First-principles data

| Compound | Symmetry | Case | Method | Average volume per atom [Å³ per atom] |
|---|---|---|---|---|
| ordered In0.6Al0.4P0.4Sb0.6 | R3m | - | r2SCAN meta-GGA | 28.9 |
| CuO2F6 | P-1 | at 1 GPa | HSE06+D3(BJ) | 12.2 |